Computed values

A neutral Al monovacancy (site 3 of 4) in ordered In₀.₃₇₅Ga₀.₁₂₅Al₀.₅N in Pm (32-atom supercell, referenced to the pure elements) was studied in DFT-r2SCAN, where its formation energy equals 9.1 eV. A neutral Sr monovacancy in SrZnSb₂ in I4/mmm (40-atom supercell, referenced to the pure elements) was studied in r2SCAN+SOC (remark: doubtful: it includes the strain energy of another functional's geometry), where its formation energy equals 3.3 eV. C substituting for B in Hf2Ru6B in Fm-3m (1 in 4) was studied in DFT-HSE06, where its ΔE_sub equals 0.2 eV. the Rh₄Co(112̄0) surface in R3̄m (5.3 Å slab) was studied in DFT-r2SCAN, where its total magnetic moment per atom equals 1.3 μB/atom.